Relaxed structures from a DFT study of these cases:
- B on Si's site with added H near the interface of SiO2 on Si(001) (model 3)
- B on Si's site near the interface of SiO2 on Si(001) (model 3)

They can include metastable forms and reference structures, such as a clean host or a free molecule. Learned potentials proposed many of the starting structures, and made any amorphous part.

A periodic cell (BH6O69Si132, charge +1), relaxed in r2SCAN:
208
Lattice="10.8886 0 0 0 10.8886 0 0.5359 0.1607 30.0152" pbc="T T T"
O 2.829 8.182 0.164
O 8.341 2.691 0.26
Si 4.426 4.097 0.618
Si 1.675 7.087 0.6
Si 3.953 9.303 0.623
Si 1.305 1.268 0.705
Si 9.159 9.089 0.739
Si 7.266 1.548 0.769
Si 9.458 3.762 0.832
Si 7.474 7.358 0.769
Si 2.845 5.398 1.855
Si 2.849 0.021 1.978
Si 8.343 5.503 1.984
Si 0.11 8.198 1.979
Si 5.601 8.193 1.95
Si 5.694 2.761 2.063
Si 8.321 10.83 2.107
Si 0.073 2.602 2.18
Si 4.249 1.373 3.332
Si 1.514 4.074 3.324
Si 4.242 6.751 3.267
Si 7.001 4.149 3.411
Si 9.738 6.778 3.385
Si 1.478 9.555 3.353
Si 6.863 9.55 3.416
Si 9.653 1.256 3.52
Si 2.881 2.725 4.71
Si 5.579 5.46 4.747
Si 2.878 8.14 4.659
Si 8.304 8.153 4.712
Si 5.557 0.029 4.779
Si 8.316 2.721 4.783
Si 0.19 5.418 4.75
Si 0.168 10.833 4.835
Si 1.524 1.368 6.104
Si 6.936 1.375 6.129
Si 4.226 4.086 6.095
Si 9.707 4.068 6.113
Si 1.54 6.801 6.081
Si 6.947 6.82 6.102
Si 4.197 9.512 6.077
Si 9.651 9.485 6.128
Si 0.167 2.708 7.499
Si 5.59 2.734 7.485
Si 2.88 5.442 7.485
Si 8.32 5.43 7.453
Si 0.157 8.128 7.465
Si 5.582 8.186 7.473
Si 2.865 10.877 7.467
Si 8.308 10.879 7.489
Si 4.214 1.375 8.812
Si 9.663 1.363 8.848
Si 6.958 4.096 8.833
Si 4.232 6.822 8.842
Si 9.675 6.78 8.816
Si 1.485 9.527 8.813
Si 1.516 4.079 8.852
Si 6.923 9.549 8.857
Si 5.574 0.062 10.218
Si 2.914 2.731 10.223
Si 8.305 2.725 10.235
Si 11.015 5.41 10.21
Si 5.613 5.454 10.208
Si 8.297 8.123 10.171
Si 2.853 8.185 10.199
Si 11.032 10.872 10.201
Si 1.516 1.37 11.529
Si 1.491 6.785 11.525
Si 9.62 9.507 11.505
Si 4.188 9.6 11.543
Si 6.861 1.469 11.617
Si 4.295 4.092 11.594
Si 9.62 4.116 11.613
Si 6.978 6.777 11.592
Si 10.94 8.079 12.848
Si 5.585 8.211 12.833
Si 8.218 10.858 12.826
Si 11.057 2.71 12.884
Si 2.917 5.468 12.893
Si 2.876 0.072 12.967
Si 8.181 5.317 13.099
Si 5.714 2.946 13.152
Si 9.524 1.398 14.087
Si 1.417 9.468 14.111
Si 1.544 4.102 14.219
Si 4.302 6.868 14.223
B 6.958 4.186 14.328
Si 9.611 6.78 14.329
Si 6.865 9.548 14.263
Si 4.228 1.495 14.383
Si 8.204 2.853 15.4
Si 10.853 10.787 15.36
Si 5.874 5.581 15.492
Si 2.824 8.201 15.504
Si 11.081 5.411 15.599
Si 8.226 8.196 15.649
Si 5.557 10.933 15.678
Si 3.009 3.007 15.772
O 1.037 0.901 16.088
Si 10.009 3.66 16.712
Si 4.244 4.666 16.834
Si 7.247 1.24 16.863
Si 1.789 6.6 16.87
Si 3.992 9.65 16.893
Si 9.367 9.795 16.9
Si 0.745 2.037 17.215
O 2.249 2.675 17.238
Si 6.863 7.058 17.199
O 8.351 0.115 17.359
O 3.066 5.689 17.363
H 3.074 10.57 17.622
O 5.014 4.07 18.134
H 9.649 4.051 18.088
O 6.733 2.038 18.19
O 1.062 7.247 18.172
O 9.979 9.048 18.224
Si 5.363 8.501 18.363
O 11.137 1.241 18.529
Si 6.298 3.436 18.879
O 7.553 4.47 18.919
O 9.539 6.48 18.911
Si 10.604 7.712 18.931
Si 7.972 6.041 19.118
O 6.008 9.771 19.213
O 4.75 7.489 19.509
Si 10.891 1.235 20.126
O 5.817 3.134 20.372
O 11.042 8.13 20.427
O 9.305 1.161 20.497
O 4.685 0.775 20.707
O 0.645 2.597 20.672
O 7.715 6.343 20.708
Si 5.657 10.374 20.69
O 0.69 10.773 20.718
O 3.239 2.915 21.019
Si 4.549 7.649 21.118
Si 4.713 2.316 21.216
O 1.59 4.944 21.393
Si 10.94 9.434 21.381
O 7.035 10.85 21.36
O 3.026 7.245 21.469
O 4.902 9.187 21.504
Si 8.588 0.227 21.624
Si 1.769 3.324 21.567
O 9.36 9.694 21.645
O 5.51 6.672 21.965
Si 7.007 6.103 22.156
Si 2.325 6.055 22.31
O 6.98 4.54 22.609
O 5.225 2.487 22.748
O 0.807 9.158 22.773
O 8.743 0.94 23.057
O 1.499 2.814 23.073
O 3.471 5.232 23.106
O 1.342 6.679 23.425
O 7.711 6.942 23.353
Si 6.209 3.479 23.576
H 1.966 3.216 23.812
Si 0.669 8.053 23.941
O 10.019 7.745 24.236
O 7.218 2.556 24.438
Si 8.091 1.196 24.503
O 5.342 4.336 24.646
Si 3.927 5.102 24.639
Si 8.588 7.204 24.686
O 7.183 10.794 24.931
O 2.757 4.191 25.313
O 4.057 6.553 25.326
O 1.356 8.598 25.284
O 9.318 1.421 25.536
O 8.746 5.803 25.508
O 7.955 8.344 25.66
O 5.438 8.818 25.731
H 2.834 10.579 25.849
Si 6.889 9.537 25.917
O 0.768 2.671 26.164
Si 4.544 7.643 26.42
Si 2.148 9.418 26.426
Si 10.163 2.223 26.644
Si 2.048 3.548 26.61
O 9.372 3.602 26.995
Si 8.984 5.181 26.982
O 3.246 8.379 27.058
O 3.133 2.598 27.341
O 5.31 4.133 27.419
O 6.947 10.152 27.429
O 5.398 6.819 27.54
O 1.647 4.761 27.596
O 1.106 9.946 27.556
O 5.396 1.426 27.741
O 10.196 6.019 27.698
O 7.617 5.361 27.824
O 10.361 1.183 27.887
Si 4.587 2.799 28.006
Si 6.034 5.433 28.089
Si 6.172 0.208 28.485
Si 0.592 5.514 28.551
Si 11.036 10.757 28.568
O 9.929 9.731 29.186
O 1.39 6.711 29.296
O 5.115 10.176 29.307
H 7.724 7.273 29.353
O 7.229 0.902 29.492
O 4.439 3.089 29.601
O 10.927 4.442 29.623
H 2.372 2.372 29.736
O 5.784 5.342 29.703
O 0.967 0.321 29.89

A periodic cell (BH6O69Si132, charge -1), relaxed in r2SCAN:
208
Lattice="10.8886 0 0 0 10.8886 0 0.5359 0.1607 30.0152" pbc="T T T"
O 2.813 8.191 0.156
O 8.318 2.703 0.252
Si 4.409 4.106 0.643
Si 1.66 7.098 0.618
Si 3.933 9.313 0.638
Si 1.292 1.288 0.726
Si 7.249 1.56 0.787
Si 9.431 3.773 0.845
Si 7.458 7.379 0.785
Si 9.148 9.102 0.761
Si 2.825 5.408 1.859
Si 2.832 0.033 1.984
Si 8.325 5.518 1.988
Si 0.097 8.206 1.987
Si 5.579 8.21 1.957
Si 5.679 2.772 2.074
Si 8.302 10.845 2.113
Si 0.042 2.614 2.187
Si 4.229 1.387 3.347
Si 1.49 4.085 3.334
Si 4.223 6.763 3.28
Si 6.985 4.164 3.426
Si 9.717 6.791 3.397
Si 1.459 9.568 3.368
Si 6.842 9.567 3.427
Si 9.631 1.268 3.539
Si 2.857 2.742 4.713
Si 5.557 5.473 4.749
Si 2.856 8.154 4.66
Si 8.28 8.169 4.712
Si 5.535 0.044 4.786
Si 8.296 2.737 4.789
Si 0.166 5.432 4.756
Si 0.146 10.85 4.84
Si 1.506 1.381 6.116
Si 6.916 1.391 6.141
Si 4.205 4.098 6.105
Si 9.688 4.078 6.128
Si 1.521 6.815 6.09
Si 6.93 6.83 6.111
Si 4.179 9.522 6.088
Si 9.629 9.497 6.135
Si 0.149 2.721 7.501
Si 5.564 2.753 7.483
Si 8.298 5.444 7.454
Si 2.856 5.46 7.483
Si 11.017 8.144 7.46
Si 5.562 8.197 7.472
Si 2.844 10.892 7.465
Si 8.286 10.894 7.488
Si 4.203 1.379 8.816
Si 6.944 4.099 8.842
Si 4.221 6.825 8.85
Si 9.664 6.786 8.823
Si 1.471 9.53 8.817
Si 9.65 1.367 8.857
Si 1.506 4.087 8.861
Si 6.911 9.553 8.863
Si 5.555 0.073 10.206
Si 2.897 2.74 10.218
Si 8.288 2.735 10.225
Si 10.997 5.422 10.204
Si 5.595 5.464 10.205
Si 8.28 8.13 10.169
Si 2.836 8.195 10.194
Si 11.018 10.88 10.197
Si 1.517 1.362 11.534
Si 1.492 6.779 11.53
Si 9.621 9.497 11.509
Si 4.189 9.598 11.542
Si 6.864 1.452 11.617
Si 4.295 4.084 11.601
Si 9.625 4.107 11.613
Si 6.974 6.771 11.6
Si 10.939 8.077 12.846
Si 5.575 8.216 12.821
Si 8.217 10.856 12.818
Si 11.044 2.713 12.868
Si 2.914 5.463 12.889
Si 2.87 0.07 12.963
Si 5.713 2.937 13.14
Si 8.174 5.314 13.083
Si 9.554 1.362 14.091
Si 1.433 9.447 14.115
Si 1.559 4.069 14.216
Si 4.321 6.852 14.218
B 6.978 4.158 14.326
Si 9.618 6.76 14.326
Si 6.878 9.532 14.254
Si 4.238 1.475 14.383
Si 8.211 2.829 15.383
Si 10.87 10.766 15.365
Si 5.875 5.555 15.486
Si 2.833 8.176 15.497
Si 11.094 5.394 15.585
Si 8.243 8.19 15.646
Si 5.575 10.921 15.672
Si 3.02 2.992 15.769
O 1.061 0.867 16.112
Si 10.015 3.639 16.691
Si 4.258 4.638 16.81
Si 7.271 1.22 16.853
Si 1.807 6.571 16.859
Si 4.008 9.628 16.881
Si 9.387 9.777 16.878
Si 0.753 2.029 17.2
O 2.252 2.666 17.243
Si 6.874 7.042 17.178
O 8.374 0.099 17.369
O 3.084 5.666 17.368
H 3.101 10.543 17.633
O 5.022 4.045 18.131
H 9.661 4.024 18.073
O 6.755 2.014 18.195
O 1.076 7.214 18.175
O 9.985 9.023 18.222
Si 5.378 8.478 18.339
O 11.147 1.256 18.539
Si 6.309 3.416 18.861
O 7.562 4.451 18.937
O 9.55 6.453 18.926
Si 10.613 7.687 18.911
Si 7.973 6.03 19.095
O 6.02 9.745 19.218
O 4.758 7.478 19.507
Si 10.886 1.229 20.12
O 5.825 3.115 20.363
O 11.047 8.11 20.419
O 9.3 1.153 20.5
O 4.68 0.759 20.706
O 0.634 2.577 20.714
O 7.711 6.34 20.699
Si 5.656 10.358 20.678
O 0.679 10.761 20.716
O 3.24 2.904 21.016
Si 4.552 7.641 21.106
Si 4.718 2.304 21.199
O 1.59 4.929 21.407
Si 10.93 9.416 21.359
O 7.025 10.845 21.369
O 3.028 7.235 21.469
O 4.898 9.179 21.508
Si 8.582 0.21 21.614
Si 1.775 3.308 21.577
O 9.349 9.674 21.628
O 5.506 6.668 21.971
Si 7.007 6.101 22.141
Si 2.325 6.049 22.309
O 6.977 4.54 22.607
O 5.221 2.48 22.738
O 0.788 9.15 22.764
O 8.747 0.911 23.057
O 1.531 2.806 23.093
O 3.469 5.23 23.114
O 7.71 6.937 23.348
O 1.338 6.676 23.421
Si 6.204 3.473 23.563
H 1.996 3.228 23.822
Si 0.662 8.05 23.934
O 10.015 7.736 24.246
O 7.219 2.55 24.419
Si 8.093 1.19 24.496
O 5.337 4.32 24.643
Si 3.929 5.099 24.644
Si 8.578 7.202 24.685
O 7.18 10.797 24.939
O 2.753 4.204 25.326
O 4.072 6.553 25.324
O 1.355 8.603 25.271
O 9.321 1.429 25.523
O 8.729 5.804 25.511
O 7.944 8.347 25.656
O 5.431 8.824 25.741
Si 6.882 9.543 25.93
H 2.83 10.574 25.858
O 0.763 2.683 26.171
Si 4.541 7.643 26.427
Si 2.136 9.415 26.428
Si 10.157 2.226 26.645
Si 2.043 3.559 26.625
O 9.357 3.602 26.986
Si 8.975 5.184 26.987
O 3.232 8.368 27.051
O 3.13 2.605 27.343
O 5.304 4.138 27.421
O 6.938 10.16 27.436
O 5.396 6.821 27.543
O 1.085 9.943 27.545
O 1.639 4.77 27.607
O 5.386 1.429 27.74
O 10.194 6.02 27.686
O 7.61 5.363 27.827
O 10.35 1.179 27.876
Si 4.583 2.804 28.019
Si 6.027 5.434 28.106
Si 6.159 0.214 28.502
Si 0.579 5.52 28.567
Si 11.03 10.761 28.576
O 9.925 9.742 29.197
O 1.373 6.721 29.302
O 5.096 10.179 29.306
H 7.709 7.301 29.365
O 7.214 0.914 29.497
O 4.435 3.098 29.605
O 10.898 4.444 29.618
O 5.773 5.344 29.71
H 2.358 2.404 29.765
O 0.984 0.342 29.867

A periodic cell (BH6O69Si132, net moment 1 μB), relaxed in r2SCAN:
208
Lattice="10.8886 0 0 0 10.8886 0 0.5359 0.1607 30.0152" pbc="T T T"
O 2.82 8.184 0.162
O 8.327 2.696 0.258
Si 4.416 4.1 0.634
Si 1.666 7.091 0.613
Si 3.941 9.306 0.634
Si 1.297 1.277 0.72
Si 7.256 1.553 0.782
Si 9.441 3.767 0.842
Si 7.465 7.368 0.781
Si 9.153 9.094 0.755
Si 2.833 5.401 1.858
Si 2.839 0.025 1.984
Si 8.332 5.509 1.988
Si 0.103 8.2 1.984
Si 5.588 8.2 1.956
Si 5.685 2.765 2.07
Si 8.309 10.836 2.112
Si 0.054 2.606 2.186
Si 4.237 1.379 3.342
Si 1.5 4.077 3.331
Si 4.231 6.755 3.276
Si 6.991 4.155 3.422
Si 9.726 6.783 3.393
Si 1.467 9.559 3.364
Si 6.851 9.557 3.424
Si 9.64 1.26 3.533
Si 2.867 2.732 4.712
Si 5.566 5.464 4.75
Si 2.865 8.145 4.66
Si 8.29 8.159 4.713
Si 5.544 0.035 4.783
Si 8.304 2.727 4.787
Si 0.176 5.423 4.754
Si 0.156 10.839 4.839
Si 1.513 1.373 6.112
Si 6.924 1.381 6.137
Si 4.213 4.09 6.103
Si 9.695 4.071 6.122
Si 1.529 6.806 6.087
Si 6.936 6.823 6.108
Si 4.186 9.515 6.084
Si 9.638 9.489 6.133
Si 0.156 2.713 7.499
Si 5.575 2.741 7.485
Si 2.866 5.449 7.484
Si 8.307 5.435 7.453
Si 0.14 8.134 7.462
Si 5.57 8.19 7.472
Si 2.852 10.883 7.466
Si 8.295 10.884 7.488
Si 4.206 1.375 8.815
Si 6.948 4.096 8.838
Si 4.224 6.822 8.846
Si 9.666 6.781 8.82
Si 1.475 9.527 8.815
Si 9.654 1.363 8.852
Si 1.508 4.081 8.857
Si 6.914 9.55 8.86
Si 5.562 0.065 10.212
Si 2.903 2.734 10.22
Si 8.295 2.728 10.229
Si 11.003 5.414 10.207
Si 5.601 5.457 10.205
Si 8.286 8.125 10.168
Si 2.841 8.188 10.194
Si 11.022 10.874 10.198
Si 1.513 1.365 11.53
Si 1.488 6.782 11.526
Si 9.617 9.501 11.506
Si 4.185 9.597 11.541
Si 6.859 1.46 11.616
Si 4.292 4.088 11.597
Si 9.618 4.111 11.613
Si 6.972 6.773 11.595
Si 10.935 8.077 12.844
Si 5.577 8.211 12.825
Si 8.214 10.855 12.82
Si 11.049 2.71 12.874
Si 2.912 5.466 12.887
Si 2.87 0.069 12.962
Si 5.711 2.941 13.143
Si 8.174 5.315 13.089
Si 9.532 1.382 14.087
Si 1.42 9.457 14.11
Si 1.548 4.089 14.216
Si 4.306 6.86 14.219
B 6.963 4.172 14.329
Si 9.61 6.769 14.326
Si 6.866 9.539 14.258
Si 4.231 1.484 14.38
Si 8.204 2.842 15.39
Si 10.856 10.777 15.357
Si 5.871 5.569 15.485
Si 2.824 8.19 15.499
Si 11.082 5.403 15.59
Si 8.227 8.189 15.644
Si 5.561 10.926 15.673
Si 3.01 2.997 15.765
O 1.043 0.88 16.1
Si 10.009 3.648 16.701
Si 4.246 4.653 16.822
Si 7.254 1.23 16.855
Si 1.792 6.586 16.862
Si 3.993 9.641 16.887
Si 9.369 9.784 16.887
Si 0.746 2.032 17.207
O 2.25 2.668 17.236
Si 6.863 7.049 17.192
O 8.357 0.106 17.361
O 3.068 5.677 17.363
H 3.08 10.56 17.625
H 9.651 4.037 18.078
O 5.014 4.059 18.13
O 6.739 2.027 18.189
O 1.065 7.231 18.172
O 9.979 9.036 18.219
Si 5.363 8.492 18.352
O 11.139 1.248 18.534
Si 6.3 3.426 18.869
O 7.554 4.46 18.926
O 9.541 6.468 18.917
Si 10.605 7.701 18.92
Si 7.969 6.034 19.108
O 6.011 9.759 19.214
O 4.75 7.484 19.508
Si 10.888 1.234 20.124
O 5.817 3.124 20.366
O 11.041 8.123 20.42
O 9.302 1.16 20.5
O 4.68 0.767 20.705
O 0.641 2.59 20.689
O 7.712 6.338 20.705
Si 5.655 10.367 20.683
O 0.683 10.768 20.717
O 3.239 2.911 21.021
Si 4.549 7.646 21.113
Si 4.714 2.31 21.208
O 1.589 4.939 21.399
Si 10.933 9.427 21.37
O 7.029 10.851 21.36
O 3.026 7.242 21.472
O 4.9 9.183 21.506
Si 8.584 0.221 21.62
Si 1.77 3.318 21.573
O 9.352 9.686 21.636
O 5.507 6.669 21.967
Si 7.005 6.101 22.15
Si 2.323 6.053 22.312
O 6.975 4.538 22.609
O 5.225 2.48 22.742
O 0.795 9.154 22.768
O 8.741 0.926 23.058
O 1.509 2.812 23.083
O 3.467 5.231 23.112
O 1.336 6.678 23.423
O 7.708 6.939 23.352
Si 6.205 3.475 23.572
H 1.973 3.223 23.82
Si 0.663 8.052 23.939
O 10.014 7.742 24.241
O 7.217 2.553 24.432
Si 8.09 1.192 24.503
O 5.335 4.325 24.645
Si 3.925 5.1 24.644
Si 8.581 7.202 24.687
O 7.179 10.795 24.937
O 2.751 4.199 25.322
O 4.065 6.552 25.325
O 1.353 8.601 25.277
O 9.319 1.423 25.531
O 8.737 5.803 25.511
O 7.947 8.345 25.659
O 5.433 8.82 25.739
Si 6.884 9.539 25.927
H 2.831 10.574 25.858
O 0.765 2.675 26.17
Si 4.541 7.642 26.426
Si 2.14 9.415 26.43
Si 10.159 2.223 26.647
Si 2.044 3.552 26.622
O 9.362 3.6 26.991
Si 8.979 5.181 26.986
O 3.236 8.37 27.056
O 3.132 2.6 27.342
O 5.307 4.134 27.421
O 6.942 10.155 27.435
O 5.395 6.818 27.543
O 1.643 4.762 27.607
O 1.092 9.942 27.552
O 5.39 1.426 27.743
O 10.196 6.018 27.692
O 7.613 5.362 27.827
O 10.354 1.18 27.883
Si 4.585 2.8 28.015
Si 6.03 5.432 28.1
Si 6.164 0.209 28.497
Si 0.584 5.515 28.563
Si 11.031 10.758 28.575
O 9.926 9.737 29.196
O 1.38 6.715 29.301
O 5.104 10.175 29.309
H 7.716 7.286 29.363
O 7.22 0.907 29.498
O 4.437 3.093 29.605
O 10.908 4.442 29.624
O 5.778 5.341 29.709
H 2.365 2.389 29.757
O 0.977 0.331 29.879

A periodic cell (BH6O69Si132, charge +1), relaxed in r2SCAN:
208
Lattice="10.8886 0 0 0 10.8886 0 0.5359 0.1607 30.0152" pbc="T T T"
O 2.798 8.206 0.163
O 8.309 2.714 0.258
Si 4.397 4.112 0.621
Si 1.644 7.11 0.596
Si 3.921 9.329 0.621
Si 1.273 1.296 0.705
Si 9.13 9.111 0.741
Si 7.238 1.569 0.768
Si 9.423 3.788 0.832
Si 7.437 7.387 0.768
Si 2.812 5.421 1.852
Si 2.816 0.051 1.976
Si 8.306 5.532 1.983
Si 0.078 8.219 1.979
Si 5.564 8.222 1.951
Si 5.664 2.781 2.066
Si 8.293 10.855 2.109
Si 10.924 2.627 2.181
Si 4.214 1.401 3.334
Si 1.476 4.102 3.322
Si 4.205 6.778 3.266
Si 1.442 9.584 3.349
Si 6.966 4.176 3.41
Si 9.7 6.805 3.386
Si 6.828 9.58 3.414
Si 9.617 1.286 3.524
Si 2.84 2.758 4.709
Si 5.538 5.493 4.744
Si 2.837 8.171 4.658
Si 8.262 8.186 4.712
Si 5.519 0.061 4.78
Si 8.279 2.756 4.788
Si 0.149 5.449 4.752
Si 0.129 10.864 4.836
Si 1.492 1.393 6.104
Si 6.902 1.402 6.132
Si 4.192 4.113 6.093
Si 9.677 4.092 6.119
Si 1.504 6.829 6.082
Si 6.917 6.84 6.101
Si 4.168 9.534 6.075
Si 9.615 9.512 6.127
Si 0.134 2.735 7.502
Si 5.545 2.773 7.484
Si 2.838 5.479 7.485
Si 8.285 5.459 7.455
Si 5.545 8.21 7.471
Si 10.999 8.162 7.465
Si 2.83 10.906 7.465
Si 8.268 10.912 7.492
Si 4.196 1.384 8.808
Si 6.94 4.104 8.834
Si 4.216 6.83 8.842
Si 9.658 6.791 8.818
Si 1.469 9.536 8.81
Si 9.647 1.372 8.851
Si 1.503 4.091 8.855
Si 6.904 9.554 8.856
Si 5.542 0.083 10.209
Si 8.278 2.744 10.228
Si 2.888 2.752 10.229
Si 10.989 5.435 10.211
Si 5.586 5.473 10.21
Si 8.269 8.139 10.177
Si 2.826 8.204 10.201
Si 11.01 10.89 10.205
Si 1.527 1.354 11.536
Si 1.505 6.772 11.53
Si 9.63 9.489 11.507
Si 4.196 9.589 11.54
Si 6.868 1.442 11.607
Si 4.308 4.075 11.597
Si 9.632 4.101 11.606
Si 6.978 6.765 11.6
Si 5.576 8.214 12.833
Si 8.217 10.851 12.82
Si 11.04 2.714 12.879
Si 2.922 5.457 12.898
Si 10.944 8.076 12.858
Si 2.873 0.071 12.978
Si 5.722 2.933 13.148
Si 8.176 5.314 13.09
Si 9.57 1.335 14.091
Si 1.466 9.42 14.123
Si 1.583 4.052 14.219
Si 4.339 6.831 14.225
B 7.002 4.133 14.326
Si 9.637 6.74 14.33
Si 6.895 9.517 14.259
Si 4.273 1.455 14.382
Si 8.236 2.817 15.393
Si 10.889 10.746 15.366
Si 5.908 5.547 15.484
Si 2.858 8.158 15.513
Si 11.112 5.377 15.595
Si 8.244 8.159 15.649
Si 5.593 10.902 15.686
Si 3.036 2.97 15.774
O 1.064 0.863 16.104
Si 10.035 3.627 16.706
Si 4.284 4.625 16.832
Si 7.292 1.206 16.867
Si 1.822 6.556 16.879
Si 4.023 9.619 16.893
Si 9.401 9.748 16.893
Si 0.769 2.011 17.218
O 2.274 2.646 17.239
Si 6.891 7.019 17.209
O 3.099 5.641 17.364
O 8.401 10.972 17.354
H 3.103 10.537 17.622
O 5.063 4.032 18.127
H 9.674 4.023 18.08
O 6.782 2.001 18.198
O 1.093 7.195 18.186
O 10.005 8.995 18.217
Si 5.387 8.475 18.364
O 11.158 1.229 18.539
Si 6.34 3.398 18.884
O 7.593 4.431 18.939
O 9.569 6.438 18.929
Si 10.634 7.67 18.938
Si 8 6.006 19.127
O 6.029 9.748 19.216
O 4.761 7.469 19.507
Si 10.903 1.219 20.133
O 5.842 3.1 20.372
O 11.062 8.107 20.431
O 9.315 1.147 20.499
O 4.689 0.756 20.705
O 0.657 2.578 20.688
O 7.722 6.327 20.71
Si 5.665 10.357 20.688
O 0.697 10.753 20.722
O 3.255 2.911 21.002
Si 4.552 7.634 21.115
Si 4.723 2.299 21.211
O 1.595 4.928 21.401
Si 10.944 9.415 21.379
O 7.039 10.841 21.362
O 3.028 7.232 21.466
O 4.907 9.171 21.501
Si 8.595 0.21 21.621
Si 1.788 3.309 21.569
O 9.361 9.673 21.631
O 5.511 6.657 21.963
Si 7.009 6.093 22.156
Si 2.327 6.046 22.313
O 6.98 4.532 22.612
O 5.222 2.478 22.746
O 0.796 9.146 22.781
O 8.752 0.916 23.058
O 1.541 2.791 23.077
O 3.476 5.229 23.111
O 7.707 6.942 23.35
O 1.343 6.672 23.426
Si 6.206 3.471 23.575
H 1.998 3.208 23.814
Si 0.663 8.04 23.948
O 10.016 7.724 24.25
O 7.221 2.548 24.428
Si 8.094 1.189 24.498
O 5.338 4.323 24.65
Si 3.929 5.1 24.644
Si 8.575 7.201 24.689
O 7.18 10.794 24.933
O 2.752 4.203 25.322
O 4.064 6.553 25.328
O 1.348 8.59 25.29
O 9.318 1.422 25.532
O 8.711 5.798 25.511
O 7.946 8.346 25.661
O 5.429 8.824 25.732
Si 6.881 9.54 25.921
H 2.817 10.578 25.853
O 0.755 2.688 26.163
Si 4.538 7.648 26.421
Si 2.136 9.415 26.43
Si 10.153 2.229 26.642
Si 2.035 3.561 26.615
O 9.352 3.602 26.996
Si 8.964 5.181 26.984
O 3.238 8.378 27.06
O 3.115 2.606 27.346
O 5.29 4.147 27.424
O 6.931 10.161 27.432
O 5.396 6.831 27.544
O 1.634 4.769 27.607
O 1.092 9.944 27.561
O 5.383 1.441 27.737
O 10.181 6.026 27.683
O 7.606 5.36 27.84
O 10.354 1.191 27.884
Si 4.57 2.811 28.008
Si 6.021 5.442 28.097
Si 6.153 0.22 28.483
Si 0.571 5.529 28.548
Si 11.024 10.765 28.567
O 9.909 9.749 29.188
O 1.363 6.734 29.29
O 5.088 10.195 29.303
H 7.684 7.305 29.353
O 7.206 0.915 29.494
O 4.418 3.099 29.604
O 10.896 4.469 29.627
H 2.331 2.41 29.739
O 5.762 5.354 29.709
O 0.956 0.335 29.887
